Computed values

Calculations on the gas-phase insertion ZrCl4 + SiCl2 → Zr(SiCl3)Cl3 with collision-limit rate theory on PW6B95-D3(BJ)//ωB97X-D3(BJ) (remark: the same calculation in ωB97M-V missed its lab check on rates; no saddle was found, and the real rate may be far lower; may be far slower at low pressure; the bond is only partly broken in the product) yield a log10 of an upper bound on the rate constant in cm³ molecule⁻¹ s⁻¹ (100 °C, high-pressure limit) of -9.6, a log10 of an upper bound on the rate constant in cm³ molecule⁻¹ s⁻¹ (200 °C, high-pressure limit) of -9.8, a log10 of an upper bound on the rate constant in cm³ molecule⁻¹ s⁻¹ (300 °C, high-pressure limit) of -10.3 and a log10 of an upper bound on the rate constant in cm³ molecule⁻¹ s⁻¹ (400 °C, high-pressure limit) of -10.8. With collision-limit rate theory on ωB97M-V//ωB97X-D3(BJ), we obtain for the metathesis reaction MoI₄ + BH₃ → MoHI₃ + BH₂I in the gas phase (remark: not checked against measurements; no saddle was found, and the real rate may be far lower) a log10 of an upper bound on the rate constant in cm³ molecule⁻¹ s⁻¹ (100 °C, high-pressure limit) of -14.0, a log10 of an upper bound on the rate constant in cm³ molecule⁻¹ s⁻¹ (200 °C, high-pressure limit) of -12.5, a log10 of an upper bound on the rate constant in cm³ molecule⁻¹ s⁻¹ (300 °C, high-pressure limit) of -11.5 and a log10 of an upper bound on the rate constant in cm³ molecule⁻¹ s⁻¹ (400 °C, high-pressure limit) of -10.8.